With r2SCAN+rVV10, we obtain for a single Sb adatom on bare TaC(100) a nearest-neighbor C distance at the lowest-energy site of 2.17 Å, a perpendicular height over the clean surface's highest atom, in the most favorable site of 2.02 Å, a Bader charge q in the most favorable site of -0.14 e and an abs(μ_spin) on the adatom (Hirshfeld, lowest site) of 0.00 μB. Calculations on the gas-phase dissociation PtHMe(cod) → PtHMe + cod (cod: 1,5-cyclooctadiene) with B2GP-PLYP-D3(BJ)//ωB97X-D3(BJ) (remark: not checked against measurements) yield a bond strength (BDE, 0 K) of 2.78 eV.